DFT results

Task: estimate the DFT-HSE06 result for Sb substituting for In in PdIn in Pm-3m (1 in 16).
Answer: mean density of states in a window of roughly ±0.4 eV centred on E_F 0.268 states/eV per atom

Q: What does DFT-r2SCAN give for Zr3CoPtNiAl3 in P3?
A: The mean density of states in a window of roughly ±0.4 eV centred on E_F is 0.432 states/eV per atom.

Task: estimate the DFT-r2SCAN result for Sc5In2Al (100) in I4/mmm (6.7 Å thick film).
Answer: mean density of states in a window of roughly ±0.2 eV centred on E_F 1.330 states/eV per atom

Q: What does optB88-vdW give for the Ti_Nb defect (site 4 of 4) in TaNbN2 in P3m1 (with 25% titanium)?
A: The mean density of states in a window of roughly ±0.4 eV centred on E_F is 0.252 states/eV per atom.

Task: estimate the r²SCAN+rVV10 result for an isolated sheet of TaSn2PtSe8 in Pm (1 layer thick) (remark: doubtful: it includes the strain energy of another functional's geometry).
Answer: ΔH_f -0.46 eV atom⁻¹

Task: estimate the PET-OMat-S (machine-learned potential) result for InAlSe2 in R3m.
Answer: ΔH_f -0.61 eV atom⁻¹

Task: estimate the DFT-r2SCAN result for Ba2RuAlO6 in Fm-3m (remark: not the ground state).
Answer: Hill-averaged shear modulus G_H 102.9 GPa, polycrystalline Young's modulus (Hill) 258.1 GPa, C11 268.3 GPa, C12 128.6 GPa, C44 133.3 GPa and highest spin moment of any atom 1.689 Bohr magnetons

Task: estimate the MACE-MPA-0 (machine-learned potential) result for the Pb_Si defect in wurtzite-stannite MgCu2SiS4 (site fraction 1/4).
Answer: substitution energy E_sub 2.11 eV

Q: What does DFT-HSE06 give for the (100) surface of Rb2PtAs2 in Cmcm (13.2 Å film)?
A: The IP is 2.61 eV.

Q: What does DFT-PBEsol give for MgIrZn2 (100) in I-4m2 (3.8 Å thick film)?
A: The workfunction is 3.63 eV.

Task: estimate the PET-MAD-S 1.6 (machine-learned potential) result for Ba3Os2RuRh3P6 in F222.
Answer: Hill-averaged shear modulus G_H 45.86 GPa, polycrystalline Young's modulus (Hill) 117.1 GPa, maximum phonon frequency at Γ (simulation cell) 395.0 cm⁻¹, ΔE_mix vs. I-4m2 BaRuRhP2 and I-4m2 BaOsRhP2 -0.906 meV atom⁻¹, ν (Hill average) 0.276 and longitudinal acoustic velocity (polycrystalline average) 4.407 km s⁻¹

Task: estimate the HSE06+D3(BJ) result for an isolated sheet of VPtS4 in C2/m (2-layer stack).
Answer: highest spin moment of any atom 1.230 Bohr magnetons

Task: estimate the PBEsol+DMFT result for V3S5 in P-1.
Answer: long-time d-shell moment in the paramagnet (maximum over sites) 1.914 Bohr magnetons and maximum short-time (τ = 0) d-shell moment 2.387 Bohr magnetons

Q: What does DFT-r2SCAN give for La3PSe2 in C2/m?
A: The ΔH_f is -2.18 eV atom⁻¹.

Task: estimate the DFT-r2SCAN result for the W_In defect in chalcopyrite AgInS2 in I-42d (site fraction 1/8).
Answer: net μ_spin per cell 1.071 Bohr magnetons and highest spin moment of any atom 0.745 Bohr magnetons

Q: What does DFT-HSE06 give for MgCdZnTe3 (010) in Imm2 (4.5 Å thick film)?
A: The CBM depth below vacuum is 3.05 eV.